Simulation summary

HSE06-D3(BJ)//r²SCAN+rVV10 predicts that the etch step (*Si)2(*SiH)SiF + HF(g) + H2O(g) → (*Si)2SiF2 + *SiH2 + H2O(g) (HF breaking the Si-Si dimer bond, with H2O as the proton's relay; biaxially strained by +2%) on Si(100)(2×1) with two H atoms per dimer (one on each Si) (periodic slab with a lateral area of 1.23 nm²) (remark: r2SCAN+rVV10 missed its lab check on barriers; a higher saddle may lie on the way; the saddle covers only part of the step) has a reaction barrier measured from the adsorbed initial state of 1.02 eV, an energy of the transition state with respect to the infinitely separated reactants of 0.29 eV and a reverse barrier from the adsorbed products of 1.93 eV.

ωB97X-D3(BJ) predicts that gaseous GeF4⁻ (doublet, anion of: germanium tetrafluoride) has a shortest Ge–F bond length (central atom to ligand) of 1.771 Å, a largest Ge–F separation between centre and ligand of 1.844 Å, a smallest angle between two Ge–F bonds at the same Ge atom of 95 degrees and a largest F–Ge–F bond angle of 165 degrees.

harmonic transition-state theory on RPBE//rev-vdW-DF2 predicts that the reaction Al(CH3)3Cl* → Al(CH3)3* + Cl* on Al-terminated RuAl(100) (remark: an adsorbate has partly split) has a lg(k_fwd/s⁻¹) at 200 °C of 12.7, a lg(k_fwd/s⁻¹) at 300 °C of 12.7 and a lg(k_fwd/s⁻¹) at 400 °C of 12.7.

PBEsol + Boltzmann transport with a constant mean free path gives intermetallic HfRhSn (space group P-62c, No. 190) (structure optimized with r2SCAN) (remark: not checked against measurements) a relative resistivity change in a transverse magnetic field (orbital effect, averaged over three axes, B times mean free path of 100 T nm) of 1.2 %, a relative resistivity change in a transverse magnetic field (orbital effect, averaged over three axes, B times mean free path of 1000 T nm) of 49 %, a three-axis-averaged longitudinal orbital magnetoresistance at Bλ = 100 T·nm of 0.70 % and a three-axis-averaged longitudinal orbital magnetoresistance at Bλ = 1000 T·nm of 29 %.

transition-state theory on r²SCAN+rVV10 predicts that a single F adatom on W(110) (remark: this method missed its lab check on barriers) has a site-to-site jump frequency per path along the second-easiest direction at 25 °C of 4.8e+09 s⁻¹, a site-to-site jump frequency per path along the second-easiest direction at 100 °C of 2e+10 s⁻¹, a site-to-site jump frequency per path along the second-easiest direction at 250 °C of 9.7e+10 s⁻¹ and a site-to-site jump frequency per path along the second-easiest direction at 400 °C of 2.4e+11 s⁻¹.

ωB97M-V//ωB97X-D3(BJ) predicts that formation of the F⁺ fragment ion from gaseous GaF(OH)2⁺ by neutral loss of Ga(OH)2 (remark: not checked against measurements) has a reaction energy for dissociation at 0 K of 11.39 eV.

r²SCAN+rVV10 predicts that an N atom (bonded to 2 H, and to 2 Ru of the surface) of intact adsorbed NH2 on Ru(0001), with a full layer of H in fcc hollows (coverage 0.99 per nm²) (remark: at best metastable, as a reacted form is lower; a bond of the surface opens) has a shortest N–H bond length of 1.01 Å, a longest N–H bond length of 1.02 Å, a d(N–Ru_surf) of 2.09 Å and a height above the topmost non-hydrogen atom of the adsorbate-free surface of 1.7 Å.

HSE06 on r²SCAN geometries predicts that an O atom (neighbours Zn at 1.95 Å (which has 4 O), Zn at 2.04 Å (5 O), Zn at 2.05 Å (4 O), Zn at 2.11 Å (4 O); 1.92 Å from the defect) at an O vacancy (charge +2; the missing O was bonded to 4 Zn; nearest metals Zn at 1.9 Å, Zn at 2.0 Å, Zn at 2.1 Å, Zn at 2.5 Å and Zn at 2.9 Å) in amorphous In-Zn oxide (In:Zn = 1:5) (remark: such values missed their lab check; a learned potential made the glass) has a ¹⁷O quadrupole coupling C_Q (eQV_zz/h) of 1.57 MHz and an electric field gradient asymmetry parameter of 0.53.

r²SCAN+rVV10 gives the removal of one surface atom as SiF4(g) on β-Si3N4(0001) with 6.0 F and 6.0 NH per nm², after replacing 2.0 N per nm² by 3 F each (1.50 nm² cell) (remark: not checked against measurements; a rebuilt layer, which a real surface needn't reach; an upper bound) a removal energy at the easiest site found, with any ligands taken from the surface of 3.85 eV.

PBEsol + Landauer transport gives N segregated at the fcc Cu Σ5 (210)[001] symmetric tilt GB (interstitial solute, areal density 7.0 nm⁻²) (remark: the same calculation in r2SCAN missed its lab check on pure metals' clean boundaries) a ΔRA relative to the clean boundary of 1.17 fΩ m², a specific resistance of 1.31 fΩ m², an average electron reflection coefficient of 60.2 % and a conductance per area from the Landauer formula of 0.4615 ×10¹⁵ S/m².

optB88-vdW//r²SCAN+rVV10 gives the reaction O-H* + CoCp(CO)2 → O-Co(CO)2* + CpH (CoCp(CO)2 = dicarbonyl(cyclopentadienyl)cobalt) on OH-covered Cu2O(100) (5.6 bridging OH per nm²), a model for native Cu oxide (lateral cell area: 1.43 nm²) (remark: r2SCAN+rVV10 missed its lab check on barriers; its electronic state is in doubt) an energy barrier with respect to the adsorbed state of 1.51 eV and an energy of the transition state with respect to the separated reactants of 0.68 eV.

r²SCAN+rVV10//rev-vdW-DF2 gives the reaction CO2* → CO* + O* on Mo(110) precovered with 10.7 O per nm² (1.12 nm² cell) (remark: the same calculation in rev-vdW-DF2 missed its lab check on clean surfaces' barriers; the layer has a lower arrangement that the search missed; any barrier to entering the layer is left out) an E_TS − E(gas-phase reactant) of -0.30 eV.

rev-vdW-DF2 gives Ge occupying a single Si vacancy 3.1 Å below the δ-Ni2Si(100) surface with Ni termination (shortest axis b, longest axis c) a height h of Ge above the top atoms of the bare surface of -3.07 Å, a Δr(Ge) relative to the lattice site of 0.00 Å, a nearest Ge–Ni separation of 2.34 Å, a net charge on germanium (Bader partitioning) of 0.22 e and a Δr_max (host atoms) of 0.07 Å.

rev-vdW-DF2//r²SCAN+rVV10 gives the reaction Ga* + F* + Si(CH3)3(OCH3)(g) → Ga(OCH3)* + SiF(CH3)3(g) at a top Ga atom (originally bonded to 5 F) on fivefold site of GaF3(01-12) (lateral cell area of 2.01 nm²) (remark: not checked against measurements) a reaction energy ΔE for taking up the ligand of -0.78 eV.

r²SCAN on HSE06 geometries predicts that a vacancy of O in rutile TiO2 (space group P42/mnm) (charge 0, spin 1, about C1 symmetry, nucleus: Ti with 6 O at 1.98 to 2.05 Å, 5.45 Å from the atom with the most spin) (remark: hardly checked against measurements for such a metal; much of the isotropic part may be the PAW potential's error; the orbital term is left out, and may be large; in a test radical the isotropic part was over 25% off the all-electron value) has a ⁴⁷Ti isotropic hyperfine coupling constant of 4.95 MHz.

PBEsol predicts that molybdenum cobalt boride (Mo2CoB2) (space group Immm, No. 71) (crystal structure from r²SCAN, cell edges a, b, c in order of increasing length) has a ballistic conductance per unit area across the (111) plane of 0.715 ×10¹⁵ S/m².